Calculations on monoclinic Zn2SnTa2O8 (space group No. 15) with r2SCAN shifted to the HSE06 gap yield a refractive index at 589 nm for light polarized along b of 2.24, a refractive index (589 nm, 15° from c) of 2.26 and a n (λ = 589 nm, E at 17° to a) of 2.32.
With r2SCAN+rVV10 shifted to the HSE06 gap, we obtain for monoclinic Ba2SnTe4 (space group No. 14) a 589 nm index of refraction with vibration direction nearly normal to (001) of 3.19, a n (λ = 589 nm, E at 7° to a) of 3.01 and a refractive index at 589 nm for light polarized along b of 3.51.
Calculations on monoclinic Ca3Er2PuN6 (space group No. 12) with r2SCAN shifted to the HSE06 gap yield a 589 nm index of refraction with vibration direction nearly normal to (001) of 2.66, a refractive index at 589 nm for light polarized along b of 2.89 and a n (λ = 589 nm, E at 5° to a) of 3.05.
With r2SCAN shifted to the HSE06 gap, we obtain for CaNb2S4 (space group Pbcm) a refractive index at 589 nm for light polarized along a of 5.25, a refractive index at 589 nm for light polarized along b of 3.13 and an index of refraction along c at a wavelength of 589 nm of 5.07.
Calculations on orthorhombic LiAt·H2O (space group No. 51) with r2SCAN+rVV10 shifted to the HSE06 gap yield a refractive index at 589 nm for light polarized along a of 1.97, a refractive index at 589 nm for light polarized along b of 2.01 and an index of refraction along c at a wavelength of 589 nm of 2.05.
With r2SCAN+U+rVV10 shifted to the HSE06 gap, we obtain for Rb2MnI2Cl4 (space group I4/mmm) an ordinary refractive index at 589 nm of 2.16 and an index of refraction along c at a wavelength of 589 nm of 3.18.
With r2SCAN shifted to the HSE06 gap with spin–orbit coupling, we obtain for orthorhombic LiLaPaN3 (space group No. 63) a refractive index at 589 nm for light polarized along a of 3.08, a refractive index at 589 nm for light polarized along b of 2.84 and an index of refraction along c at a wavelength of 589 nm of 2.72.
Calculations on monoclinic SrSnSe2 (space group No. 8) with r2SCAN+rVV10 shifted to the HSE06 gap yield a refractive index at 589 nm for light polarized along b of 3.88, a refractive index (589 nm, 20° from c) of 3.84 and a n (λ = 589 nm, E at 19° to a) of 3.98.